H atom adsorbed on Ir(111) at a N precoverage of 3.9 nm⁻², lateral cell area: 1.03 nm² by rev-vdW-DF2 → shortest bond from adsorbate H to surface Ir 1.60 Å